| Compound | Symmetry | Functional | Remark | E<sub>form</sub> [eV per atom] | experiment |
|---|---|---|---|---|---|
| LaYAg2 | P4/mmm | r²SCAN | - | -0.30 | - |
| intermetallic CuAgBi | P6<sub>3</sub>mc | MS2 | doubtful: it includes the strain energy of another functional's geometry | 0.23 | - |
| RbTlHfF6 | P312 | PET-MAD-S 1.6 (machine-learned potential) | - | -3.41 | - |
| Ti<sub>4</sub>SiC<sub>3</sub> | Pm-3m | PET-MAD-S 1.6 (machine-learned potential) | - | -0.56 | - |
| intermetallic MoWAl | Cmcm | PET-OMat-S (machine-learned potential) | - | -0.04 | - |
| Ti4WC4 | I4/m | PET-OMat-S (machine-learned potential) | - | -0.75 | - |
| RhPS | P2<sub>1</sub>3 | GGA-PBEsol | - | -0.85 | - |
| LuSb2O4Cl | P4/mmm, #123 | HSE | - | -2.03 | - |
| Cd<sub>5</sub>OS<sub>4</sub> | I-4m2 | r2SCAN+D3(BJ) | - | -0.89 | - |
| intermetallic TaNi<sub>2</sub>Cu | I4/mmm | GGA-PBEsol | - | -0.22 | - |
| Hf<sub>3</sub>ZrTi<sub>2</sub>N<sub>6</sub> (hafnium zirconium titanium nitride) | P-6m2 | r²SCAN | - | -1.82 | - |
| SnSe (stannous selenide) | Cmc2<sub>1</sub> | PET-OMAD-S (machine-learned potential) | doubtful: it includes the strain energy of another functional's geometry | -0.43 | SnSe (Pnma): formation enthalpy = -21.5 kcal/mol (298 K) |
| Mg2ScCu3 | P4/mmm | vdW-DF-cx | - | -0.14 | - |
| In<sub>3</sub>Al<sub>2</sub>P<sub>2</sub>Sb<sub>3</sub> | R3m | LAK | doubtful: it includes the strain energy of another functional's geometry | -0.26 | - |
| Sn5Ge4Pb3 | Cm | LDA | - | 0.15 | - |
| intermetallic Ba<sub>2</sub>HgCu | R3m | r²SCAN | - | -0.25 | - |
| ScNiGe | P63mc | TPSS | doubtful: it includes the strain energy of another functional's geometry | -0.79 | - |
| intermetallic Fe<sub>3</sub>CoSn<sub>8</sub> | P422 | PET-OMat-S (machine-learned potential) | not the ground state | -0.01 | - |
| LiKSO4 | I-4 | HSE | - | -2.02 | - |
| La4Se5S | P-1 | HSE | doubtful: it includes the strain energy of another functional's geometry | -2.21 | - |
| CaAs<sub>2</sub> (calcium arsenide) | C2/m | SevenNet-0 (machine-learned potential) | - | -0.72 | - |
| ZrVAs<sub>2</sub> (zirconium vanadium arsenide) | P6<sub>3</sub>mc | r2SCAN+D3(BJ) | not the ground state | -0.95 | - |
| Hf3ScTi4As4 | I4mm | HSE | - | -1.06 | - |
| ScZr<sub>3</sub>N (scandium zirconium nitride) | Pm-3m | r²SCAN | - | -0.80 | - |